First-principles data

RhSi in Pnma, dissolved W, rich limits set by the pure elements or spontaneous vacancies, ignoring other compounds
functional: RPBE on r2SCAN geometries
remark: not checked against measurements
activation energy for interstitial diffusion at equilibrium under Rh-rich conditions, referenced to the most stable site: 3.46 eV
activation energy for interstitial diffusion at equilibrium under Si-rich conditions, referenced to the most stable site: 4.51 eV

Nb4N3 in I4/mmm, solute Cr atoms, rich limits set by the pure elements or spontaneous vacancies, ignoring other compounds
functional: optB86b-vdW on r2SCAN geometries
remark: not checked against measurements
activation energy for interstitial diffusion at equilibrium under Nb-rich conditions, referenced to the most stable site: 5.89 eV
activation energy for interstitial diffusion at equilibrium under N-rich conditions, referenced to the most stable site: 7.90 eV

IrSi in Pnma, solute In atoms, rich limits set by the pure elements or spontaneous vacancies, ignoring other compounds
functional: RPBE on r2SCAN geometries
remark: not checked against measurements
activation energy for interstitial diffusion at equilibrium under Ir-rich conditions, referenced to the most stable site: 4.12 eV
activation energy for interstitial diffusion at equilibrium under Si-rich conditions, referenced to the most stable site: 4.27 eV

HfC in Fm-3m, solute Sb atoms, rich limits set by the pure elements or spontaneous vacancies, ignoring other compounds
functional: r2SCAN
remark: not checked against measurements
activation energy for interstitial diffusion at equilibrium under Hf-rich conditions, referenced to the most stable site: 9.48 eV
activation energy for interstitial diffusion at equilibrium under C-rich conditions, referenced to the most stable site: 9.68 eV